Calculated properties

According to r²SCAN+rVV10 on rescaled rev-vdW-DF2 geometries, Ga substituting for one Si atom at a depth of 5.3 Å in Si-terminated ZrSi2(021) (c < a < b setting) (remark: the same calculation in rev-vdW-DF2 missed its lab check on pure metals) has a substitution energy (Ga taken from gaseous GaH3 minus 3/2 H2, Si returned to solid Si) of -1.35 eV. According to r²SCAN+rVV10 on rescaled rev-vdW-DF2 geometries, a single Ni-for-Mo substitution in the uppermost atomic plane of Mo(111) (remark: the same calculation in rev-vdW-DF2 missed its lab check on pure metals) has a substitution energy (Ni taken from ferromagnetic solid Ni, Mo returned to solid Mo) of -0.26 eV and a segregation energy (from the like site 5.2 Å deep, negative if this site is favored) of -1.45 eV. At the PBEsol on r²SCAN geometries level, Ge substituted at the Ta position in non-crystalline Cu50Ta50 (mean of the per-site values) (remark: not checked against measurements; a learned potential made the glass; only 2 sites gave a value) shows a substitution energy (against bulk Ge and bulk Ta) of -0.40 eV. According to r²SCAN, Zr substituted at the W position in non-crystalline Ta40W35Si25 (mean of the per-site values) (remark: not checked against measurements; a learned potential made the glass; only 2 sites gave a value) has a substitution energy (against bulk Zr and bulk W) of -0.11 eV. At the BEEF-vdW on rescaled rev-vdW-DF2 geometries level, the H_Si defect 4.2 Å beneath the Si-terminated MnP-type RhSi(011) surface (b < a < c, H at a side of the vacated site, vacancy formation included) (remark: the same calculation in rev-vdW-DF2 missed its lab check on pure metals) shows a substitution energy (H taken from gaseous ½ H2, Si returned to solid Si) of 2.56 eV. At the RPBE on rescaled rev-vdW-DF2 geometries level, Pd substituting for one Si atom at a depth of 1.9 Å in Si-terminated TaSi2(10-12) (remark: the same calculation in rev-vdW-DF2 missed its lab check on pure metals) shows a substitution energy (Pd taken from solid Pd, Si returned to solid Si) of 1.05 eV and a segregation energy (from the like site 4.2 Å deep, negative if this site is favored) of -0.13 eV. At the PBEsol on r²SCAN geometries level, Sb substituted at the Zr position in non-crystalline Ru50Zr50 (mean of the per-site values) (remark: not checked against measurements; a learned potential made the glass; only 1 site gave a value) shows a substitution energy (against bulk Sb and bulk Zr) of 0.59 eV. According to r²SCAN+rVV10 on rescaled rev-vdW-DF2 geometries, substitutional Nb at the Ni site 4.2 Å below the Al/Ni-terminated NiAl(110) surface (remark: the same calculation in rev-vdW-DF2 missed its lab check on pure metals) has a substitution energy (Nb taken from solid Nb, Ni returned to ferromagnetic solid Ni) of 2.48 eV. According to PBEsol on r²SCAN geometries, Ta substituted at the Ru position in non-crystalline Ru46W28N26 (mean of the per-site values) (remark: not checked against measurements; a learned potential made the glass; only 2 sites gave a value) has a substitution energy (against bulk Ta and bulk Ru) of -1.37 eV. According to BEEF-vdW on rescaled rev-vdW-DF2 geometries, the Pt(111) slab with a single H-for-Pt substitution at 4.6 Å depth (H sitting off-center within the vacancy, E_f of the vacancy included) (remark: the same calculation in rev-vdW-DF2 missed its lab check on pure metals) has a substitution energy (H taken from gaseous ½ H2, Pt returned to solid Pt) of 0.77 eV. According to RPBE on rescaled rev-vdW-DF2 geometries, Zr in place of one Ni atom 4.0 Å below the ferromagnetic Ni(111) surface (remark: the same calculation in rev-vdW-DF2 missed its lab check on pure metals) has a substitution energy (Zr taken from solid Zr, Ni returned to ferromagnetic solid Ni) of -0.81 eV. At the BEEF-vdW on rescaled rev-vdW-DF2 geometries level, a single H-for-Pt substitution 4.0 Å under the terminating Si plane of PtSi(011) (b < a < c, H at a side of the vacated site, vacancy formation included) (remark: the same calculation in rev-vdW-DF2 missed its lab check on pure metals) shows a substitution energy (H taken from gaseous ½ H2, Pt returned to solid Pt) of 2.35 eV. According to r²SCAN+rVV10 on rescaled rev-vdW-DF2 geometries, a single Zr_Rh defect on a site 0.7 Å under the stepped (211) surface of Rh (remark: the same calculation in rev-vdW-DF2 missed its lab check on pure metals; the slab may have a lower magnetic state) has a substitution energy (Zr taken from solid Zr, Rh returned to solid Rh) of -2.95 eV and a segregation energy (from the like site 4.5 Å deep, negative if this site is favored) of -0.91 eV. According to RPBE on rescaled rev-vdW-DF2 geometries, Pd substituting for one Si atom at a depth of 2.7 Å in Si-terminated IrSi(011) (shortest axis b, longest axis c) (remark: the same calculation in rev-vdW-DF2 missed its lab check on pure metals) has a substitution energy (Pd taken from solid Pd, Si returned to solid Si) of 3.11 eV. At the RPBE on r²SCAN geometries level, Li on W's site in amorphous Ni55W45 (mean over sites) (remark: not checked against measurements; a learned potential made the glass; only 1 site gave a value) shows a substitution energy (against bulk Li and bulk W) of 0.91 eV. According to rev-vdW-DF2, phosphorus replacing one silicon atom in the outermost layer of the (210) surface of TiSi terminated by silicon and titanium (a > c > b) (remark: this method missed its lab check on pure metals) has a substitution energy (P taken from gaseous PH3 minus 3/2 H2, Si returned to solid Si) of -1.52 eV and a segregation energy (from the like site 5.0 Å deep, negative if this site is favored) of -0.67 eV. According to r²SCAN+rVV10 on rescaled rev-vdW-DF2 geometries, Pd_Cu in CuAl2(001) (θ phase, Al-terminated, site depth 1.0 Å) (remark: the same calculation in rev-vdW-DF2 missed its lab check on pure metals) has a substitution energy (Pd taken from solid Pd, Cu returned to solid Cu) of -1.40 eV and a segregation energy (from the like site 3.5 Å deep, negative if this site is favored) of -0.23 eV. At the BEEF-vdW on rescaled rev-vdW-DF2 geometries level, a single H-for-Ti substitution in the uppermost atomic plane of Ti(0001) (H sitting off-center within the vacancy, E_f of the vacancy included) (remark: the same calculation in rev-vdW-DF2 missed its lab check on pure metals; magnetic, but relaxed without spin; metastable, as the impurity lies lower away from the site) shows a substitution energy (H taken from gaseous ½ H2, Ti returned to solid Ti) of 0.16 eV and a segregation energy (from the like site 4.5 Å deep, negative if this site is favored) of -1.40 eV. At the rev-vdW-DF2 level, a single Rh-for-Mo substitution 2.4 Å under the terminating Si plane of Mo3Si(110) (remark: this method missed its lab check on pure metals) shows a substitution energy (Rh taken from solid Rh, Mo returned to solid Mo) of 0.31 eV and a segregation energy (from the like site 4.1 Å deep, negative if this site is favored) of -0.28 eV. According to rev-vdW-DF2, Ta substituted for one N atom 4.3 Å below the TiN(100) surface (Ta moves off-site on relaxation) (remark: this method missed its lab check on pure metals) has a substitution energy (Ta taken from solid Ta, N returned to gaseous NH3 minus 3/2 H2) of 11.42 eV. At the RPBE on rescaled rev-vdW-DF2 geometries level, a single Sc_Ru defect on a site 3.9 Å under the stepped (10-15) surface of Ru (remark: the same calculation in rev-vdW-DF2 missed its lab check on pure metals) shows a substitution energy (Sc taken from solid Sc, Ru returned to solid Ru) of -0.44 eV. According to RPBE on r²SCAN geometries, K on Ta's site in amorphous Ni50Ta50 (mean over sites) (remark: not checked against measurements; a learned potential made the glass; only 2 sites gave a value) has a substitution energy (against bulk K and bulk Ta) of 5.60 eV. According to RPBE on rescaled rev-vdW-DF2 geometries, the Sc_Ni defect 0.1 Å beneath the Ni/Si-terminated (010) surface of NiSi (axis convention b < a < c, Sc relaxes away from the substitutional site) (remark: the same calculation in rev-vdW-DF2 missed its lab check on pure metals; metastable, as a structure with a displaced host atom lies lower) has a substitution energy (Sc taken from solid Sc, Ni returned to ferromagnetic solid Ni) of -0.59 eV and a segregation energy (from the like site 5.0 Å deep, negative if this site is favored) of -2.52 eV. At the BEEF-vdW on rescaled rev-vdW-DF2 geometries level, Br_Mo in MoSi2(110) (tetragonal, Mo/Si termination, site depth 4.6 Å) (Br moves off-site on relaxation) (remark: the same calculation in rev-vdW-DF2 missed its lab check on pure metals) shows a substitution energy (Br taken from gaseous HBr minus ½ H2, Mo returned to solid Mo) of 7.74 eV. At the RPBE on rescaled rev-vdW-DF2 geometries level, the H_Al defect 4.2 Å beneath the Al/Ru-terminated (110) surface of RuAl (H sitting off-center within the vacancy, E_f of the vacancy included) (remark: the same calculation in rev-vdW-DF2 missed its lab check on pure metals) shows a substitution energy (H taken from gaseous ½ H2, Al returned to solid Al) of 3.90 eV. According to r²SCAN+rVV10 on rescaled rev-vdW-DF2 geometries, a single Mg_Si substitution 5.4 Å below the Si-terminated (021) surface of C49-TiSi2 (lattice constants in the order a < c < b) (remark: the same calculation in rev-vdW-DF2 missed its lab check on pure metals; the real surface would probably be partly covered by its own adatoms) has a substitution energy (Mg taken from solid Mg, Si returned to solid Si) of 1.26 eV. At the r²SCAN level, Pd on Nb's site in amorphous NbN (mean over sites) (remark: not checked against measurements; a learned potential made the glass) shows a substitution energy (against bulk Pd and bulk Nb) of 2.33 eV. According to r²SCAN+rVV10 on rescaled rev-vdW-DF2 geometries, Ga in place of one Ta atom 3.3 Å below the N-terminated ε-TaN(10-11) surface (remark: the same calculation in rev-vdW-DF2 missed its lab check on pure metals) has a substitution energy (Ga taken from gaseous GaH3 minus 3/2 H2, Ta returned to solid Ta) of 1.98 eV. At the RPBE on r²SCAN geometries level, Au substituted at the Ru position in non-crystalline Ru72B28 (mean of the per-site values) (remark: not checked against measurements; a learned potential made the glass) shows a substitution energy (against bulk Au and bulk Ru) of 1.10 eV. According to RPBE on r²SCAN geometries, Re substituted at the W position in non-crystalline W2C (mean of the per-site values) (remark: not checked against measurements; a learned potential made the glass) has a substitution energy (against bulk Re and bulk W) of 0.25 eV. According to r²SCAN+rVV10 on rescaled rev-vdW-DF2 geometries, Co/Si-terminated CoSi2(110) with one Si atom in the outermost plane replaced by Ga (remark: the same calculation in rev-vdW-DF2 missed its lab check on pure metals) has a substitution energy (Ga taken from gaseous GaH3 minus 3/2 H2, Si returned to solid Si) of -1.38 eV and a segregation energy (from the like site 3.8 Å deep, negative if this site is favored) of -0.51 eV. According to RPBE on rescaled rev-vdW-DF2 geometries, Pd in place of one Sc atom 2.6 Å below the Sc-terminated ScSi(010) surface (axes c < a < b) (remark: the same calculation in rev-vdW-DF2 missed its lab check on pure metals) has a substitution energy (Pd taken from solid Pd, Sc returned to solid Sc) of 1.36 eV and a segregation energy (from the like site 4.8 Å deep, negative if this site is favored) of -0.01 eV.